DFT results

We ran PBEsol ΔSCF on r²SCAN+rVV10 geometries on a C atom (in CH; bonded to H, and to O and Ir of the surface) of reacted CH2 (split into CH (on Ir and O) and H (on Ir)) on Ir(111), with a quarter layer of O in fcc hollows (2×2) (coverage 0.98 per nm²) (remark: not checked against measurements; other products may be lower) and found that its C 1s chemical shift from carbon bonded to 4 H in the free CH4 molecule, vacuum-referenced by adding the adsorbate-free surface's work function is 0.16 eV. We ran r2SCAN on an O atom (bonded to 4 In; 3.00 Å from the defect) at interstitial H (charge +1; as a hydroxyl; nearest metals In at 2.4 Å, In at 2.4 Å, In at 2.8 Å, In at 2.9 Å and In at 3.3 Å) in In2O3 with an amorphous structure (remark: such values missed their lab check; a learned potential made the glass) and found that its ¹⁷O NMR quadrupolar coupling parameter C_Q is 2.79 MHz and its asymmetry parameter η of the electric field gradient tensor is 0.43. When an O atom (neighbours Ga at 1.87 Å (which has 4 O), Zn at 1.98 Å (4 O), Zn at 1.99 Å (4 O), In at 2.54 Å (4 O); 3.35 Å from the defect) at an O vacancy (charge 0; the missing O was bonded to 2 In and 1 Ga; nearest metals Ga at 1.5 Å, In at 1.8 Å, In at 2.5 Å, Ga at 3.4 Å and Zn at 3.5 Å) in a-In–Ga–Zn–O with cation ratio In:Ga:Zn = 3:1:2 is calculated with r²SCAN ΔSCF (remark: not checked against measurements; a learned potential made the glass), the O 1s XPS binding energy shift vs. the mean over O atoms in the defect-free film is 0.41 eV. We ran r²SCAN+rVV10 on Mg-Ti co-doped wurtzite AlN with 8.33% Mg and 8.33% Ti on the cation sites ((0001) film at 0% biaxial strain, one quasi-random Al40Mg4Ti4N48 cell) and found that its crystal density is 3.306 g/cc, its effective polar phonon frequency (⊥ c) is 650 cm-1 and its effective polar optical phonon frequency parallel to the c axis is 567 cm-1. When rhombohedral LiNbO3 [R3c, No. 161] (LiNbO3-type structure, in tension along [0001], other stresses relaxed) is calculated with r2SCAN, the transverse strain ε_⊥ orthogonal to [2-1-10] and the load under an applied tensile strain of 1% is -0.3 %, the transverse strain ε_⊥ orthogonal to [2-1-10] and the load under an applied tensile strain of 2.5% is -0.6 %, the transverse strain ε_⊥ orthogonal to [2-1-10] and the load under an applied tensile strain of 5% is -1.2 %, the transverse strain ε_⊥ orthogonal to [2-1-10] and the load under an applied tensile strain of 7.5% is -1.6 % and the transverse strain ε_⊥ orthogonal to [2-1-10] and the load under an applied tensile strain of 10% is -2.0 %. When F in place of one Mo atom 0.6 Å below the Si-terminated Mo3Si(110) surface (F relaxes off the site) is calculated with r²SCAN+rVV10 on rescaled rev-vdW-DF2 geometries (remark: the same calculation in rev-vdW-DF2 missed its lab check on pure metals; metastable, as the impurity lies lower away from the site), the substitutional formation energy E_f (μ_F from gaseous HF minus 1/2 H2, μ_Mo from bulk solid Mo) is 1.63 eV and the segregation energy relative to the equivalent site 4.1 Å below the surface (negative if this site is favored) is -1.86 eV. When an O atom (bonded to 1 In, 1 Ga and 1 Zn; 2.66 Å from the defect) at interstitial H (charge -1; as a hydroxyl; nearest metals In at 2.5 Å, In at 2.7 Å, Zn at 2.8 Å, In at 2.8 Å and In at 3.1 Å) in low-density amorphous InGaZnO4 (5.24 g/cm³) is calculated with HSE06 on r²SCAN geometries (remark: such values missed their lab check; a learned potential made the glass; metals trap two of the electrons, and in HSE06 such forms are almost never as stable as charge +1; includes a lasting rearrangement of the glass), the ¹⁷O NMR quadrupolar coupling parameter C_Q is 4.56 MHz. When a pristine In–O bond near the a-SiO2/a-InGaZnO4 interface (structural model 2) (0.4 Å into the amorphous SiO2 from interface 1, total charge 0, reaction: In-O + H2O → In-OH + H-O) is calculated with HISS (remark: one path at one site in one model; the bonds that change differ from those named; an end point may not be fully relaxed; may include a change elsewhere in the stack; not checked against measurements), the activation energy of the reverse reaction is 0.27 eV. When the etch step (*Si)GeI3 → *SiI + GeI2(g) (GeI2 leaving) on Si(111):H (1 H per top Si) (1.15 nm² cell) is calculated with HSE06-D3(BJ)//r²SCAN+rVV10 (remark: r2SCAN+rVV10 missed its lab check on barriers), the ΔE‡ is 1.06 eV. We ran r²SCAN+rVV10 on Pd_4 on clean GaN(10-10) (lowest heaped or upright form) and found that its min. d(Pd–Pd), intracluster is 2.49 angstrom, its closest contact with a surface N atom is 2.15 angstrom, its net Bader charge of the cluster is 0.03 e, its net spin magnetisation of the cluster by Hirshfeld partitioning is 1.8 Bohr magnetons and its binding energy of the cluster to the surface, relative to the free cluster in the same frozen geometry (positive if bound) is 6.19 eV. When hexagonal Zr5AlPb3 [P63/mcm, No. 193] is calculated with r2SCAN, the lattice parameter along the a axis is 8.824 angstrom and the cell length c is 5.947 angstrom. We ran scalar-relativistic r²SCAN on a free pair of neutral germanium and ruthenium atoms (lowest electronic state found, spin-unrestricted) and found that its net unpaired electron count at an internuclear distance of 0.8 Å is 0.00, its net unpaired electron count at an internuclear distance of 0.9 Å is 0.00, its net unpaired electron count at an internuclear distance of 1 Å is 0.00, its net unpaired electron count at an internuclear distance of 1.1 Å is 0.00, its net unpaired electron count at an internuclear distance of 1.2 Å is 0.00 and its net unpaired electron count at an internuclear distance of 1.3 Å is 0.00. When a free pair of neutral fluorine and potassium atoms (lowest electronic state found, positive if the K end is positive) is calculated with scalar-relativistic r²SCAN, the net electric dipole at a pair distance of 1.5 Å is 3.02 D, the net electric dipole at a pair distance of 1.6 Å is 4.09 D and the net electric dipole at a pair distance of 1.8 Å is 5.85 D. We ran r²SCAN+rVV10 on anatase TiO2(101), initially without adsorbates, modified by swapping 5.2 O per square nanometre for 2 Br apiece (1.16 nm² cell) (remark: a rebuilt layer, which a real surface needn't reach; from a provisional projection) and found that its arithmetic mean of the Br-Ti ICOHP over added Br atoms bonded to 1 Ti is -4.56 eV and its mean ICOBI per Br–Ti bond, added Br with 1 Ti neighbours is 1.14. When the gas-phase reaction AlI → Al + I is calculated with optB88-vdW//PBE0-D3(BJ) (remark: not checked against measurements), the ΔH_rxn at 298 K is 350.0 kJ/mol. We ran r²SCAN+rVV10 on a gain peak (mostly the antisymmetric C-H stretch of CH3 bonded to N; the lower in wavenumber of 2 such) in the infrared difference spectrum (after less before, reacting groups only, field normal to the surface, 20 cm-1 line width) of the step O-H* + HfCp(NMe2)3 → O-Hf(C5H5)(NMe2)2* + HNMe2 on (101) surface of α-cristobalite SiO2 with 4.9 Q³ silanols/nm² (1.6 nm² cell) (remark: such values missed their lab check in r2SCAN+rVV10; the product may have lower forms) and found that its harmonic normal-mode frequency is 2992 cm-1. We ran B2GP-PLYP-D3(BJ)//ωB97X-D3(BJ) on the gas-phase dissociative ionization e⁻ + RuFCl2 → RuFCl⁺ + Cl + 2 e⁻ (remark: not checked against measurements; an electronic state is unsure) and found that its thermochemical threshold at 0 K is 12.38 eV. When a free-standing (111) film of 5 cation layers cut from polar orthorhombic (Pca21) ZrO2 (polar axis c, with 4 × (O added as a peroxide) on each face per 46 Å² cell) is calculated with r²SCAN+rVV10 (remark: not checked against measurements; rough), the triplet energy relative to the singlet is 3.2 eV. When AlN (wurtzite), O content 6.25% of anion sites, compensating cation vacancies 2.08% of cation sites ((0001) film at 0% biaxial strain, Al47N45O3 cell, single domain) is calculated with r²SCAN+rVV10 (remark: this method missed its lab check), the piezoelectric strain coefficient d33,f of a clamped thin film, normal to the film plane is 4.04 pm/V. We ran r²SCAN + Boltzmann transport with a constant mean free path on orthorhombic TiRuSi [Ima2, No. 46] (r2SCAN structure, axes c < a < b) (remark: this method missed its lab check; a component's sign depends on the scattering that is assumed; the bands' parts of the mean Hall coefficient nearly cancel, so unequal scattering could change even its sign; so anisotropic that a polycrystal's value can lie far from the mean) and found that its ordinary low-field Hall coefficient R_H for B ∥ a at 295 K (negative for electrons) is 0.354 ×10⁻¹⁰ m³/C, its low-field Hall coefficient R_0 for H ∥ b at T = 295 K is 6.07 ×10⁻¹⁰ m³/C, its ordinary part of the weak-field Hall coefficient at 295 K for H//c (R_H < 0 if electron-like) is -11.6 ×10⁻¹⁰ m³/C and its low-field ordinary Hall constant at 295 K, averaged over field directions (positive if hole-like) is -1.74 ×10⁻¹⁰ m³/C. When AlCl3/NiAl(110), clean surface (coverage 1.08 per nm², intact) is calculated with r²SCAN+rVV10 (remark: this method missed its lab check), the adsorption energy relative to ½ Al2Cl6 is -1.10 eV. We ran r2SCAN on cleavage through a sheet of Re on Al sites in the (111) plane of Al [Fm-3m] (3.63 Re per nm² or 1 per 4 primitive cells of the plane, neutral cell, cut between atomic planes 2.30 Å apart, with Re on the relaxed surface after cleaving) and found that its partial charge on rhenium from Bader analysis is -3.10 e, its shortest rhenium-aluminum distance is 2.584 angstrom and its Re height above the topmost host atom is -0.28 angstrom. When Y_Ta in ferroelectric LiTaO3 is calculated with r²SCAN with HSE06 band edges (remark: a further charge may be stable), the highest stable defect charge state is 2 e and the q_min (lowest stable charge state) is -2 e. When the aqueous equilibrium [In(HO2)(H2O)5]²⁺ + HO2⁻ ⇌ [In(HO2)2(H2O)5]⁺ (ligand, in any protonation state: peroxide) is calculated with ωB97M-V/SMD//B3LYP-D4 with no outer waters (remark: this method missed its lab check; the method's mean absolute error on like measurements is 8.1 log units), the log10 of the association constant at 25 °C is 12.2 and the standard free energy of reaction (ΔG°_r, 25 °C) is -69.6 kJ/mol.